Formula & Space group & Method & Lowest zone-centre optic mode frequency (negative when imaginary) [1/cm] \\
\hline
Ca3 Ga4 Mg2 & C2/m, No. 12 & r2SCAN & 61.48 \\
W2Mo3S6Se4 & Cm & rVV10 & 57.86 \\
At1 Ba2 N2 & C2/c, No. 15 & PET-MAD-S 1.6 (machine-learned potential) & 45.59 \\
HfTi3As2P2 & P3m1 & PBEsol & 108.8 \\
Mg2 Si1 Sn1 Sr1 & I4mm, No. 107 & PBEsol & 72.71 \\
Al4 As2 P1 Sb1 & I$\bar{4}$2m, No. 121 & MACE-MPA-0 (machine-learned potential) & 93.58 \\
As2 Ga1 In4 Sb3 & I$\bar{4}$m2, No. 119 & PBEsol & 31.75 \\
Co1 Ir2 Pt1 & R3m, No. 160 & PBEsol & 69.00 \\
Co1 Fe2 Ni2 & R$\bar{3}$m, No. 166 & PBEsol & 77.52 \\
Ag1 Au4 Ni1 & P4/mmm, No. 123 & EAM (force field) & 44.39 \\
Ca3 Ge2 In3 Rh1 & P$\bar{6}$2m, No. 189 & MACE-MPA-0 (machine-learned potential) & 82.37 \\
Tl2Cu2HfSe4 & C2/m & PET-OMAD-S (machine-learned potential) & 32.99 \\
Ni1 Ru5 & R32, No. 155 & PBEsol & 162.7 \\
Ba2 Bi2 Ge1 & C2/m, No. 12 & PET-OMAD-S+D3(BJ) (machine-learned potential) & 26.19 \\
Ag2 Au1 In1 & I4/mmm, No. 139 & PET-OMat-S (machine-learned potential) & 63.75 \\
Ag1 Co3 Ni2 & P$\bar{6}$m2, No. 187 & PET-OMat-S (machine-learned potential) & 50.14 \\
Nb2 Sc1 Si2 & P4/mbm, No. 127 & PBEsol & 159.4 \\
Br1 H1 I1 Y1 & P$\bar{3}$m1, No. 164 & SevenNet-0+D3(BJ) (machine-learned potential) & 13.58 \\
Mg1 Na6 Sn2 & C2/m, No. 12 & MACE-MPA-0 (machine-learned potential) & 42.38 \\
Nb7Ru & I4/mmm & PBEsol & 127.4 \\
Ni5Ga2Si & I4/mmm & PBEsol & 136.3 \\
V4GaGe & P4/mmm & PET-OMat-S (machine-learned potential) & 127.9 \\
As4 Ga4 In1 Sb1 & Imm2, No. 44 & PET-OMAD-S (machine-learned potential) & 45.64 \\
ordered Cd$_{0.8}$Zn$_{0.2}$Se & R3m, No. 160 & PET-OMat-S (machine-learned potential) & 25.76 \\